Computed values

formula; symmetry; functional; remark; ΔEf [eV atom⁻¹]
K2SICl3Br2; Fmm2; PBEsol+D3(BJ); doubtful: it includes the strain energy of another functional's geometry; -1.1
Al2Ta3ZrC2; No. 156; DFT-LDA; doubtful: it includes the strain energy of another functional's geometry; -0.6